NaAcTe2 (P6_3/mmc, No. 194)
functional: DFT-r2SCAN
volume: 38.4 Å3/atom